compound & system & functional & remark & result \\
\hline
the aqueous cleavage of the Si-O bond of Si(OH)3-OSiH3 (a cluster model of SiO2) by HF2⁻ & 4 further explicit waters, etchant at 1 mol/L, associative path & ωB97M-V/SMD//B3LYP-D4 & this method missed its lab check & Gibbs free energy of the intermediate (adduct) relative to the separated reactants at 25 °C 26.2 kJ/mol \\
wet HF + HCl etching of the Si–O bond in Si(OH)2–O of the cyclic strained-SiO2 model Si(OH)2O(SiH2O), aqueous & reactants plus 3 explicit H2O, preformed etchant complex conc. 1 M, associative mechanism & ωB97M-V/C-PCM//B3LYP-D4 & this method missed its lab check; a structure keeps a stray imaginary mode & Gibbs free energy of the intermediate (adduct) relative to the separated reactants at 25 °C -17.9 kJ/mol \\
aqueous cleavage of the Si-O bond of Si(OH)2-O in the ring Si(OH)2O(Si(OH)2O)2 (a cluster model of strained SiO2) by HF2⁻ & with 3 extra explicit water molecules and 1 M etchant, via an associative route & ωB97M-V/C-PCM//B3LYP-D4 & this method missed its lab check & Gibbs free energy of the intermediate (adduct) relative to the separated reactants at 25 °C 10.3 kJ/mol \\
aqueous Si–N bond cleavage by F⁻ at a Si(OH)-NH corner site of the Si4(NH)6 cage model of silicon nitride (other corners H-terminated) & with 3 extra explicit water molecules and 1 M etchant, via an associative route & ωB97M-V/SMD//B3LYP-D4 & this method missed its lab check & Gibbs free energy of the intermediate (adduct) relative to the separated reactants at 25 °C 33.2 kJ/mol; ΔG(separated reactants → TS2) for Si–N bond cleavage with 2 transfers of H at 25 °C 54.1 kJ/mol \\
Ge(SiH3)3–OH + H3O⁺(aq) (Ge–O acid hydrolysis, SiGe cluster model) & with 3 extra explicit water molecules and 1 M etchant, via an associative route & r²SCAN-D4/SMD//B3LYP-D4 & this method missed its lab check; a structure keeps a stray imaginary mode & Gibbs free energy of the intermediate (adduct) relative to the separated reactants at 25 °C 25.7 kJ/mol \\
the aqueous oxidation of the In-As bond of In(OH)2(H2O)-AsH2 (a cluster model of InAs) by H2O2 & 3 further explicit waters, etchant at 1 mol/L, multistep oxidation & DLPNO-CCSD(T)/CBS//B3LYP-D4 plus ωB97M-V/SMD solvation & this method missed its lab check; includes the metal's uptake of water; the metal may hold too few waters & Gibbs energy of the intermediate relative to the separated reactants (with the bond whole and no new group other than water on the metal after the oxidant has split, 25 °C) -262.0 kJ/mol; G_rel(TS2) at 25 °C (In–As bond rupture, isolated reactants = 0) -257.2 kJ/mol \\